First-principles data

densified glassy SiO2, one CO molecule, lowest-energy interstitial site of one cell, centre 2.78 Å from the nearest pristine host atom, shortest contact with the host C···O 2.68 Å | r2SCAN on r2SCAN+rVV10 geometries (remark: not checked against measurements; the glass is a bond-switching model) | solution energy (from the free gas, negative if bound) 0.28 eV
Si27C18O45H54 model of porous organosilicate glass (SiCOH) with two methyls for every three silicon atoms, one He atom, lowest-energy interstitial site of one cell, centre 3.29 Å from the nearest pristine host atom, shortest contact with the host He···O 3.29 Å | rev-vdW-DF2 on r2SCAN+rVV10 geometries (remark: not checked against measurements; the glass is a bond-switching model) | solution energy (from the free gas, negative if bound) -0.04 eV
nickel monosilicide (Pnma), Cl bound to the Ni vacancy, Cl with 5 Ni and 1 Si neighbors, one Si leaving its site to form the antisite Si_Ni, incl. vacancy formation, μ_Cl from HCl consumed and H2 released, μ_Ni from pure Ni | r²SCAN (remark: not checked against measurements) | solution energy (without zero-point energy) 5.65 eV | solution energy (with zero-point energy) 5.64 eV
amorphous C96H54 (a-C:H, [H] = 36 at.%), one CO2 molecule, lowest-energy interstitial site of one cell, centre 2.44 Å from the nearest pristine host atom, shortest contact with the host O···H 2.48 Å | rev-vdW-DF2 on r2SCAN+rVV10 geometries (remark: not checked against measurements; the glass is a bond-switching model; for the intact gas, which may also react with the glass) | solution energy (from the free gas, negative if bound) -0.37 eV